Calculated properties

monoclinic ordered WSe0.5Te1.5 (P2/m, #10) | HSE06 | calculated smallest direct gap: 1.318 eV | hole mass (harmonic mean over directions): 1.201 m_e
Ra2CaSeO6 (Fm-3m), (110) surface, 8.8 Å film | r2SCAN | calculated smallest direct gap: 2.023 eV